DFT (r2SCAN) run on monoclinic HfNb5 (space group C2/m) finished: volume per atom = 19 A^3/atom